Calculated properties

We ran r²SCAN+U on BaMgCrF7 (P21/c) and found that its 5p orbital population per Ba atom (occupied states) is 6.0, its VBM-referenced center of mass of the occupied Ba 5p partial DOS is -10.00 eV, its 3d orbital population per Cr atom (occupied states) is 3.9, its VBM-referenced center of mass of the occupied Cr 3d partial DOS is -1.97 eV, its 2p orbital population per F atom (occupied states) is 5.7 and its VBM-referenced center of mass of the occupied F 2p partial DOS is -3.38 eV.
When Y2Rh (C2/m) is calculated with r2SCAN meta-GGA, the N_4d(E_F) of Y in states/(eV·Y atom) is 0.94 and the N_4d(E_F) of Rh in states/(eV·Rh atom) is 0.25.
When BiV3O9 (C2221) is calculated with r2SCAN meta-GGA, the ∂E_g/∂p is 9.4 meV/GPa, the computed dE_g/d ln V is -0.35 eV, the computed slope of the minimum direct gap vs. ln(V/V_0) is 0.36 eV and the B is 37.7 GPa.
When Rb2Tl2Se2S (C2/m) is calculated with r²SCAN+rVV10, the hole mass 6° off the bc-plane normal is 0.31 m_0, the hole effective mass along [010] is 0.98 m_0 and the effective hole mass along a direction tilted 6° from the c axis is 4.6 m_0.
When K2Co(H2P2O7)2·2H2O (P-1) is calculated with r²SCAN+U, the V_zz(K) is -1.89 ×10²¹ V/m², the electric field gradient asymmetry η at the potassium nucleus is 0.43, the magnitude of e²qQ/h at the K site is 2.75 MHz, the highest NQR transition frequency for K is 1.42 MHz, the V_zz(Co) is 9.57 ×10²¹ V/m² and the electric field gradient asymmetry η at the cobalt nucleus is 0.59.
When NaLiCO3 (P-6) is calculated with r2SCAN meta-GGA, the mean atoms-in-molecules (AIM) basin volume for Na is 8.5 Å^3, the mean atoms-in-molecules (AIM) basin volume for Li is 3.1 Å^3, the mean atoms-in-molecules (AIM) basin volume for C is 3.2 Å^3 and the mean atoms-in-molecules (AIM) basin volume for O is 16.6 Å^3.
When Li2CuPdCl6 (P1) is calculated with r²SCAN shifted to the HSE06 gap, the refractive index at 589 nm for light polarized at 36° to b is 2.20, the refractive index at 589 nm for light polarized at 54° to b is 2.53 and the n at 589 nm along the indicatrix axis 31° from the crystallographic c axis is 3.17.
When Cs2LiNiF6 (C2/m) is calculated with HSE06 hybrid DFT, the computed bandgap energy is 3.0 eV.
When K4Au7Ge2 (R-3m) is calculated with r2SCAN meta-GGA, the mean atoms-in-molecules (AIM) basin volume for K is 22.1 Å^3, the mean atoms-in-molecules (AIM) basin volume for Au is 30.3 Å^3 and the mean atoms-in-molecules (AIM) basin volume for Ge is 21.1 Å^3.
We ran r2SCAN meta-GGA on CoFeTi4S8 (P-1) and found that its mean net atomic charge of Co from Bader analysis is 0.80 e, its mean net atomic charge of Fe from Bader analysis is 1.02 e, its mean net atomic charge of Ti from Bader analysis is 1.73 e and its mean net atomic charge of S from Bader analysis is -1.09 e.
We ran r2SCAN meta-GGA on RhPt7Cu4 (P-3m1) (remark: metallic, and in good metals electrons carry most of the heat) and found that its bulk-to-shear modulus ratio is 2.86, its longitudinal sound velocity is 4.49 km s⁻¹, its shear wave velocity is 2.19 km s⁻¹, its average sound velocity is 2.46 km s⁻¹, its Debye temperature θ_D is 304 K and its lower limit of lattice thermal conductivity is 0.85 W m-1 K-1.
We ran r²SCAN+rVV10 on RbZnSbTe3 (Cmcm) and found that its imaginary part of the interband dielectric function at 3 eV is 13 and its imaginary part of the interband dielectric function at 5 eV is 6.3.
We ran r2SCAN meta-GGA on Sr3B6O11(OH)2 (P-1) and found that its H–O nearest-neighbor distance is 0.97 angstrom, its B–O nearest-neighbor distance is 1.34 angstrom and its Sr–O nearest-neighbor distance is 2.43 angstrom.
When Y2OSeF2 (P63/m) is calculated with HSE06 hybrid DFT, the computed E_g (direct) is 3.88 eV and the computed E_gap with SO coupling is 3.78 eV.
We ran r2SCAN meta-GGA on MnPt5 (Cmmm) and found that its imaginary part of the interband dielectric function at 0.5 eV is 123, its imaginary part of the interband dielectric function at 0.75 eV is 92, its imaginary part of the interband dielectric function at 1 eV is 60, its imaginary part of the interband dielectric function at 1.25 eV is 44, its imaginary part of the interband dielectric function at 1.5 eV is 34 and its imaginary part of the interband dielectric function at 2 eV is 26.
When MgZnSnSe4 (I-4) is calculated with r²SCAN+rVV10, the conduction-band effective mass parallel to the ab plane is 0.21 m_0 and the electron effective mass along [001] is 0.26 m_0.